The reaction SiC2H5Cl2* → SiCH3Cl* + CH2* + Cl* at a full inhibitor layer of dichlorodimethylsilane (bound by SiMe2Cl2 → SiC2H5Cl2* + ½ H2; 2.5 per nm²) on clean ruthenium (0001) surface (1.57 nm² cell) was studied in transition-state theory on rev-vdW-DF2//r2SCAN+rVV10 (remark: r2SCAN+rVV10 missed its lab check on layers' densities and losses; for a layer that isn't crowded; no saddle was found; some of the layer's molecules broke further as it was packed; with estimated vibrations), where its log10 of the forward rate per site in s⁻¹, ignoring the reverse reaction (250 °C) equals 13.0.
Within transition-state theory on HSE06-D3(BJ)//r2SCAN+rVV10, the reaction Ru(dmbd)(CO)2* + H2 → RuH(dmbd)(CO)2* + H* (with that H on an atom that held the fragment) on amorphous MoO3 with 4.1 OH per nm² (a model of molybdenum's native oxide), carrying the product of Ru(dmbd)(CO)3 → Ru(dmbd)(CO)2* + CO (1.46 nm² cell, gas at 10 Pa) (remark: not checked against measurements; a structure isn't fully relaxed; from a constrained structure, not a true saddle; its electronic state is in doubt; one patch of a glass that a learned potential made; the adsorbed and transition states count from slightly different forms of the surface; the precursor's own reaction is doubtful; the reference surface relaxed to a lower form; with estimated vibrations) is found to have a log10 of the forward rate per site in s⁻¹, ignoring the reverse reaction (250 °C) of -3.1.
Within transition-state theory on optB88-vdW//r2SCAN+rVV10, the reaction MoO2Cl2 → MoO2Cl* + Cl* at a full inhibitor layer of (dimethylamino)dimethyl(3,3,3-trifluoropropyl)silane (bound by SiMe2(C2H4CF3)(NMe2) → SiC7H15NF3* + ½ H2; 2.0 per nm²), less one molecule per cell, on clean molybdenum (110) surface (1.54 nm² cell, gas at 10 Pa) (remark: not checked against measurements; with estimated vibrations) is found to have a log10 of the forward rate per site in s⁻¹, ignoring the reverse reaction (400 °C) of 4.2.
Within transition-state theory on r2SCAN+rVV10, the reaction [C8H18O3P]* + MoCl5 → Cl* + [C8H18O3P]MoCl4* at a full inhibitor layer of octylphosphonic acid (bound by OctPO3H2 → PC8H18O3* + ½ H2; 5.4 per nm²), less one molecule per cell, on clean tungsten (110) surface (1.48 nm² cell, gas at 10 Pa) (remark: not checked against measurements; from a constrained structure, not a true saddle; the adsorbed precursor is ionized, so this holds only at about one per cell; the reference layer relaxed to a lower form; with estimated vibrations) is found to have a log10 of the forward rate per site in s⁻¹, ignoring the reverse reaction (400 °C) of 4.1.
The reaction HfCl4 → HfCl3* + Cl* at a full inhibitor layer of 1,3-dimethylimidazol-2-ylidene (bound by IMe + H* → C5H9N2*; 0.8 per nm²) on amorphous HfO₂ with 6.7×10¹⁴ OH/cm² (1.19 nm² cell, gas at 10 Pa) was studied in transition-state theory on ωB97M-V//r2SCAN+rVV10 (remark: not checked against measurements; from a constrained structure, not a true saddle; no saddle was found; one patch of a glass that a learned potential made; with estimated vibrations), where its log10 of the forward rate per site in s⁻¹, ignoring the reverse reaction (250 °C) equals 4.1.
Within transition-state theory on rev-vdW-DF2//r2SCAN+rVV10, the reaction Ru(EtCp)* + H2 → RuH(EtCp)* + H* (with that H on an atom that held the fragment) on a-SiO₂/O-Ru(EtCp)* with 4.1 OH nm⁻², formed via O-H* + Ru(EtCp)(NC4H4) → O-Ru(EtCp)* + pyrrole (1.45 nm² cell, gas at 10 Pa) (remark: not checked against measurements; no saddle was found; one patch of a glass that a learned potential made; the precursor's own reaction is doubtful; the slab has a lower form) is found to have a log10 of the forward rate per site in s⁻¹, ignoring the reverse reaction (250 °C) of -3.5.
Within transition-state theory on r2SCAN+rVV10, the reaction MoCl5 → MoCl4* + Cl* at a full inhibitor layer of acetylacetone (enol) (bound by Hacac + OH* → C5H7O2* + H2O; 3.1 per nm²) on amorphous Ta₂O₅ with 4.7×10¹⁴ OH/cm² (1.27 nm² cell, gas at 10 Pa) (remark: not checked against measurements; from a constrained structure, not a true saddle; one patch of a glass that a learned potential made; other bonds change too; the slab has a lower form; with estimated vibrations) is found to have a log10 of the forward rate per site in s⁻¹, ignoring the reverse reaction (400 °C) of 2.8.
The reaction C12H28NSi* → CH2* + C11H26NSi* at a full inhibitor layer of (dimethylamino)dimethyl(octyl)silane (bound by SiMe2(nOct)(NMe2) → SiC12H28N* + ½ H2; 1.3 per nm²) on clean copper (111) surface (1.48 nm² cell) was studied in transition-state theory on r2SCAN+rVV10 (remark: this method missed its lab check on layers' densities and losses; counts from a higher form of the layer; no saddle was found; with estimated vibrations), where its log10 of the forward rate per site in s⁻¹, ignoring the reverse reaction (250 °C) equals -1.0.
The reaction MoCl5 → MoCl4* + Cl* at a full inhibitor layer of butanethiol (bound by BuSH + OH* → C4H9S* + H2O; 5.7 per nm²) on wurtzite-type CoO(0001) surface with a bridging OH coverage of 5.7 nm⁻² (model of the native oxide of Co) (1.40 nm² cell, gas at 10 Pa) was studied in transition-state theory on rev-vdW-DF2//r2SCAN+rVV10 (remark: not checked against measurements; a higher saddle may lie on the way; a surface atom is drawn up, over an unknown barrier; from a constrained structure, not a true saddle; its electronic state is in doubt; the inhibitors move aside, over an unknown barrier; the top is only an upper limit; the top may be a constrained point on the way into the layer; this method nearly closes the oxide's gap; with estimated vibrations), where its log10 of the forward rate per site in s⁻¹, ignoring the reverse reaction (400 °C) equals -12.2.
Within transition-state theory on optB88-vdW//r2SCAN+rVV10, the reaction AlMe3 → AlMe2* + Me* (AlMe3 = trimethylaluminium) on disordered RuO₂ layer on Ru(0001), with 3.8 OH per nm² (a model of ruthenium's native oxide) (1.57 nm² cell, gas at 10 Pa) (remark: r2SCAN+rVV10 missed its lab check on sticking probabilities; a lower, reacted state exists; includes a change of the surface's moments; includes a rearrangement of the surface; its electronic state is in doubt; no saddle was found; one patch of a glass that a learned potential made) is found to have a log10 of the forward rate per site in s⁻¹, ignoring the reverse reaction (250 °C) of 4.4.